[r²SCAN] La6CoIrSn2 [C2/m]: L* = 76, a* coordinate in CIELAB color space = 0.00, CIELAB b* = -2, colour coordinate C* (CIELAB) = 2
[r²SCAN] Sr2Ca3Mg [Cmmm]: electric field gradient V_zz at Mg = -0.48 ×10²¹ V/m², EFG asymmetry parameter η at the Mg site = 0.07, Mg quadrupolar coupling constant C_Q (absolute value) = 2.30 MHz, highest nuclear quadrupole resonance frequency of magnesium = 0.690 MHz
[r²SCAN] LaSc2Pd3 [P4/mmm]: average Bader charge of La = 1.22 e, average Bader charge of Sc = 1.60 e, average Bader charge of Pd = -1.47 e
[r²SCAN] Fe2P-type Pt2Ge: compression modulus = 191 GPa
[r²SCAN] ThCoBN [P4/nmm]: average Bader charge of Th = 2.06 e, average Bader charge of Co = -0.26 e, average Bader charge of B = 0.22 e, average Bader charge of N = -2.02 e
[r2SCAN+rVV10] Cs4TlBr5 [I4]: B/G ratio = 2.64, longitudinal sound velocity v_L = 2.24 km/s, transverse sound velocity = 1.13 km/s, Debye velocity = 1.26 km/s, Debye temp. = 106 K, theoretical minimum κ_L = 0.20 W/m-K
[r²SCAN] LiCoS2 [P-3m1]: electric field gradient V_zz at Li = -0.025 ×10²¹ V/m², EFG asymmetry parameter η at the Li site = 0.00, Li quadrupolar coupling constant C_Q (absolute value) = 0.024 MHz, highest nuclear quadrupole resonance frequency of lithium = 0.012 MHz, electric field gradient V_zz at Co = 2.05 ×10²¹ V/m², EFG asymmetry parameter η at the Co site = 0.00
[r²SCAN] Ba2Ga3Al6 [P-62m]: mean Bader basin volume V_Bader of Ba = 26.3 Å3, mean Bader basin volume V_Bader of Ga = 29.0 Å3, mean Bader basin volume V_Bader of Al = 17.9 Å3
[r²SCAN] Sr4Rh2Zn3 [C2/m]: interband part of Im ε(ω) at a photon energy of 3 eV = 6.9, interband part of Im ε(ω) at a photon energy of 5 eV = 3.7
[r2SCAN+rVV10] Y8ZnTe4S3 [R-3m]: plasma frequency = 2.46 eV, RMS Fermi velocity = 3.06 ×10⁵ m/s, product of electrical resistivity ρ and carrier mean free path λ = 28.4 ×10⁻¹⁶ Ω m², smallest intraband plasma frequency = 1.97 eV, highest plasma frequency ω_p in any direction = 2.67 eV, ρλ along the most favorable axis = 24.3 ×10⁻¹⁶ Ω m²
[r²SCAN] SrAu3Ga [P63/mmc]: L* = 82, a* coordinate in CIELAB color space = -1, CIELAB b* = -3, colour coordinate C* (CIELAB) = 3
[r²SCAN] Mg3Ag4Al4 [Immm]: electric field gradient V_zz at Al = -0.96 ×10²¹ V/m², EFG asymmetry parameter η at the Al site = 0.46, Al quadrupolar coupling constant C_Q (absolute value) = 3.39 MHz, highest nuclear quadrupole resonance frequency of aluminum = 0.978 MHz
[r²SCAN] RhPdB [Fdd2]: bare intraband plasma frequency ħω_p = 3.64 eV, minimum unscreened plasma energy over polarizations = 3.16 eV, first (lowest) plasmon energy = 22.77 eV, plasmonic FOM (−Re ε/Im ε) at 633 nm = 0.08, α_s (opaque sample) = 41 %, visible light transmittance of a 10 nm film = 27 %
[r²SCAN] Gd3BS6 [Cmc21]: net spin moment = 0.00 μB per atom
[r²SCAN] Cs2TlZn3F12 [R-3m]: closest Zn–F contact distance = 1.93 Å, closest Tl–F contact distance = 2.17 Å, closest Cs–F contact distance = 3.18 Å
[r²SCAN] BeV2O6 [C2/c]: E_f = -2.58 eV per atom